At the r2SCAN + SOC level, YLa3O6 (R-3, no. 148) shows a r²SCAN energy gap with spin-orbit interaction of 4.30 eV.

At the r2SCAN + SOC level, Au2Cs4HBr (P2/m, no. 10) shows a r²SCAN energy gap with spin-orbit interaction of 2.35 eV.

At the r2SCAN + SOC level, Ba3GeO4 (Pmn2_1, no. 31) shows a r²SCAN energy gap with spin-orbit interaction of 2.86 eV.

According to r2SCAN + SOC, ferroelastic lead phosphate has a r²SCAN energy gap with spin-orbit interaction of 3.64 eV.